First-principles data

With ωB97M-V//r2SCAN+rVV10, we obtain for XeF2 adsorbed on the clean m-HfO2(001) surface (coverage 0.95 per nm², intact) (remark: not checked against measurements; the surface is metastable, as it has a lower form; at best metastable, as a reacted form is lower in r2SCAN+rVV10) an E_ads (negative for stable adsorption) of -0.96 eV.
Calculations on HBr/Ru(10-10), clean surface (coverage 1.09 per nm², intact) with r2SCAN+rVV10 (remark: this method missed its lab check; at best metastable, as a reacted form is lower in r2SCAN+rVV10) yield an E_ads (negative for stable adsorption) of -0.82 eV.
Calculations on SiCl3I adsorbed on the (110) facet of tetragonal-phase MoSi2 terminated by molybdenum and silicon with optB88-vdW//rev-vdW-DF2 (remark: the same calculation in rev-vdW-DF2 missed its lab check) yield an adsorption energy (negative values indicate binding) of -2.32 eV and a ΔE_form (ref. HCl(g), SiH4(g), HI(g), H2(g)) of -5.41 eV.
With r2SCAN+rVV10//rev-vdW-DF2, we obtain for RhCl3(ads) on (Al,Rh)-terminated RhAl(110) with CH3CH(CH2)CH3(ads) already present at 3.0 nm⁻² (1.01 nm² cell) (remark: the same calculation in rev-vdW-DF2 missed its lab check on clean surfaces; the layer rearranges into a higher form than its reference, and a lower one may exist; an adsorbed state may be short-lived; it may split as it lands) an adsorption energy (negative values indicate binding) of -4.98 eV and an adsorption energy relative to that on the clean surface (positive = destabilized) of 0.00 eV.
With RPBE//rev-vdW-DF2, we obtain for Si2Cl6 adsorbed on Si-terminated PtSi(011) (axes b < a < c) precovered with 3.8 PF3 per nm² (1.58 nm² cell) (remark: the same calculation in rev-vdW-DF2 missed its lab check on clean surfaces; the layer has a lower arrangement that the search missed) an adsorption energy (negative values indicate binding) of 0.36 eV and an adsorption energy relative to that on the clean surface (positive = destabilized) of 0.01 eV.
Calculations on Rh(CH2CHCH2)(CO)2 adsorbed on Si-terminated RhSi(011) (MnP type, axes b < a < c) carrying 12.6 preadsorbed H per nm² (1.58 nm² cell) with rev-vdW-DF2 (remark: this method missed its lab check on clean surfaces; the layer rearranges into a higher form than its reference, and a lower one may exist) yield an adsorption energy (negative values indicate binding) of -1.69 eV and an adsorption energy relative to that on the clean surface (positive = destabilized) of 1.14 eV.
Calculations on CH3CHNCH3 on the Al/Cu-terminated (101) facet of the θ phase of CuAl2 with r2SCAN+rVV10//rev-vdW-DF2 (remark: the same calculation in rev-vdW-DF2 missed its lab check) yield an adsorption energy (negative values indicate binding) of -1.51 eV and a formation energy E_f with respect to gaseous CH4, NH3 and H2 of 2.39 eV.
With r2SCAN+rVV10, we obtain for WCl6 on the fully Si–H terminated Si(111) surface (coverage 0.87 per nm², intact) (remark: not checked against measurements; the gap nearly closes, so it's sensitive to the cell and method) an E_ads (negative for stable adsorption) of -0.45 eV.
With r2SCAN+rVV10//rev-vdW-DF2, we obtain for Si2H6 adsorbed on Si-terminated NbSi2(10-12) precovered with 3.9 N(CH3)2 per nm² (1.53 nm² cell) (remark: the same calculation in rev-vdW-DF2 missed its lab check on clean surfaces; the layer rearranges into a higher form than its reference, and a lower one may exist; an adsorbed state may be short-lived) an adsorption energy (negative values indicate binding) of -0.40 eV.
With r2SCAN+rVV10, we obtain for aniline adsorbed on TiN(111), with a full layer of F in the places of the next N (coverage 1.08 per nm², intact) (remark: not checked against measurements; an idealized termination) an E_ads (negative for stable adsorption) of -0.58 eV.
With optB88-vdW//rev-vdW-DF2, we obtain for HF adsorbed on Ru/Si-terminated CsCl-type RuSi(110) precovered with 15.4 F per nm² (0.97 nm² cell) (remark: the same calculation in rev-vdW-DF2 missed its lab check on clean surfaces; the surface itself rearranges; the layer rearranges into a lower form than its reference; an adsorbed state may be short-lived; the layer has a lower arrangement that the search missed; the search may have missed a lower arrangement of the layer; may include a further rebuilding of the surface; the layer is metastable) an adsorption energy (negative values indicate binding) of -0.21 eV and an adsorption energy relative to that on the clean surface (positive = destabilized) of -0.01 eV.
Calculations on an adsorbed Cl atom on Al/Co-terminated CoAl(110) in the presence of preadsorbed Co (17.6 atoms nm⁻²) (0.91 nm² cell) with r2SCAN+rVV10//rev-vdW-DF2 (remark: the same calculation in rev-vdW-DF2 missed its lab check on clean surfaces; the energy of spin polarization is rev-vdW-DF2's; the slab's lower magnetic state isn't used) yield an adsorption energy (negative values indicate binding) of -4.45 eV.
Calculations on Si2H6 adsorbed on Si-terminated IrSi(011) (axes b < a < c) precovered with 7.6 Si per nm² (1.57 nm² cell) with RPBE//rev-vdW-DF2 (remark: the same calculation in rev-vdW-DF2 missed its lab check on clean surfaces) yield an adsorption energy (negative values indicate binding) of 0.24 eV.
Calculations on NiCp(NO) adsorbed on Al/Ni-terminated NiAl(110) precovered with 4.3 C2H5 per nm² (0.94 nm² cell) with optB88-vdW//rev-vdW-DF2 (remark: the same calculation in rev-vdW-DF2 missed its lab check on clean surfaces; the layer rearranges into a higher form than its reference, and a lower one may exist) yield an adsorption energy (negative values indicate binding) of -1.65 eV and an adsorption energy relative to that on the clean surface (positive = destabilized) of 0.59 eV.
Calculations on HCOOH coadsorbed with acac on Ir(211) (acac preadsorbed at 1.6 nm⁻²) (1.82 nm² cell, acac: acetylacetonate) with RPBE//rev-vdW-DF2 (remark: the same calculation in rev-vdW-DF2 missed its lab check on clean surfaces; the layer rearranges into a lower form than its reference; the search may have missed a lower arrangement of the layer) yield an adsorption energy (negative values indicate binding) of -0.27 eV.
With rev-vdW-DF2, we obtain for AlH3(N(CH3)3) on Al/Ir-terminated IrAl(110) with 2.9 CH2CHCH2 nm⁻² preadsorbed (1.02 nm² cell) (remark: this method missed its lab check on clean surfaces; a bond is so stretched that an adsorbate may be little more than its pieces) an adsorption energy (negative values indicate binding) of -2.94 eV.
Calculations on CoH(PF3)4 adsorbed on Co/Si-terminated CoSi(100) precovered with 20.5 Co per nm² (1.56 nm² cell) with r2SCAN+rVV10//rev-vdW-DF2 (remark: the same calculation in rev-vdW-DF2 missed its lab check on clean surfaces; the energy of spin polarization is rev-vdW-DF2's; it may split as it lands; the slab's lower magnetic state isn't used) yield an adsorption energy (negative values indicate binding) of -1.32 eV.
Calculations on CF adsorbed on the clean m-ZrO2(-111) surface (coverage 0.75 per nm², intact) with RPBE-D3//r2SCAN+rVV10 (remark: not checked against measurements; at best metastable, as a reacted form is lower in r2SCAN+rVV10; a bond of the surface opens) yield an E_ads (negative for stable adsorption) of -2.29 eV.
With ωB97M-V//r2SCAN+rVV10, we obtain for OH on anatase TiO2(001) after fluorination, bearing 4.7 terminal F per square nanometre (coverage 0.78 per nm², intact) (remark: not checked against measurements; the real surface's reconstruction is left out) an E_ads (negative for stable adsorption) of -0.86 eV.
With r2SCAN+rVV10, we obtain for ClF3 adsorbed on hydroxylated wurtzite ZnO(0001), with 5.6 bridging OH per nm² (coverage 0.92 per nm², intact) (remark: not checked against measurements; partly dissociated, with a bond stretched by over 18%; the slab has an unscreened polarization field; at best metastable, as a reacted form is lower in r2SCAN+rVV10; a bond of the surface opens) an E_ads (negative for stable adsorption) of -2.05 eV.
With r2SCAN+rVV10//rev-vdW-DF2, we obtain for W(CH3)6 adsorbed on Si-terminated tetragonal WSi2(112) precovered with 7.2 H per nm² (1.24 nm² cell) (remark: the same calculation in rev-vdW-DF2 missed its lab check on clean surfaces) an adsorption energy (negative values indicate binding) of -0.68 eV and an adsorption energy relative to that on the clean surface (positive = destabilized) of -0.08 eV.
Calculations on Rh(MeCp)(chd) adsorbed on Rh(111) precovered with 7.6 O per nm² (1.57 nm² cell, chd: 1,3-cyclohexadiene) with rev-vdW-DF2 (remark: this method missed its lab check on clean surfaces; includes a transfer of charge that depends on the cell, and is probably overstated; the layer has a lower arrangement that the search missed; the search may have missed a lower arrangement of the layer) yield an adsorption energy (negative values indicate binding) of -1.16 eV.
Calculations on MoO2Br2 on Mo(321) with 5.4 preadsorbed Si atoms per nm² (1.11 nm² cell) with r2SCAN+rVV10//rev-vdW-DF2 (remark: the same calculation in rev-vdW-DF2 missed its lab check on clean surfaces; it may split as it lands) yield an adsorption energy (negative values indicate binding) of -4.53 eV.
With rev-vdW-DF2, we obtain for atomic I adsorbed on Si-terminated CoSi2(111) precovered with 1.3 iPr-amd per nm² (1.49 nm² cell, iPr-amd: N,N'-diisopropylacetamidinate) (remark: this method missed its lab check on clean surfaces) an adsorption energy (negative values indicate binding) of -2.57 eV.
Calculations on NH2/β-Si3N4(0001) with 6.0 nm⁻² Si–H and 6.0 nm⁻² NH (coverage 0.67 per nm², intact) with rev-vdW-DF2//r2SCAN+rVV10 (remark: not checked against measurements; at best metastable, as a reacted form is lower in r2SCAN+rVV10) yield an E_ads (negative for stable adsorption) of -0.34 eV.
Calculations on CO on the GaN(0001) surface with three F atoms per four top-layer Ga (coverage 0.95 per nm², intact) with rev-vdW-DF2//r2SCAN+rVV10 (remark: not checked against measurements; the slab has an unscreened polarization field) yield an E_ads (negative for stable adsorption) of -0.81 eV.
Calculations on Si2Cl6(ads) on freestanding ML-WS2 (coverage 0.72 per nm², intact) with ωB97M-V//r2SCAN+rVV10 (remark: not checked against measurements) yield an E_ads (negative for stable adsorption) of -0.62 eV.
Calculations on SiHBr3 adsorbed on Si-terminated ZrSi2(021) (axes c < a < b) with r2SCAN+rVV10//rev-vdW-DF2 (remark: the same calculation in rev-vdW-DF2 missed its lab check) yield an adsorption energy (negative values indicate binding) of -0.49 eV and a formation energy E_f with respect to gaseous HBr, SiH4 and H2 of -2.89 eV.
Calculations on RuCp2 adsorbed on Ge(100)-(2×1), with one SH and one H on each dimer, and every SH on the same side of the row (coverage 0.78 per nm², intact) with rev-vdW-DF2//r2SCAN+rVV10 (remark: not checked against measurements) yield an E_ads (negative for stable adsorption) of -0.62 eV.
Calculations on TiBr4 adsorbed on Al-terminated γ-TiAl(110) precovered with 3.7 CH3CH(CH2)CH3 per nm² (1.37 nm² cell) with rev-vdW-DF2 (remark: this method missed its lab check on clean surfaces; the surface itself rearranges; the program warned about an electronic state; an adsorbed state may be short-lived; may include a further rebuilding of the surface) yield an adsorption energy (negative values indicate binding) of -0.43 eV.
Calculations on atomic N on bare WC(0001) terminated by W (coverage 1.14 per nm²) with r2SCAN+rVV10 (remark: this method missed its lab check) yield an E_ads (negative for stable adsorption) of -6.95 eV and an adsorption energy per half N2 molecule consumed, free N2 as reference of -2.16 eV.
With HSE06-D3//r2SCAN+rVV10, we obtain for SiH2I2(ads) on freestanding ML-WSe2 (coverage 0.66 per nm², intact) (remark: not checked against measurements) an E_ads (negative for stable adsorption) of -0.85 eV.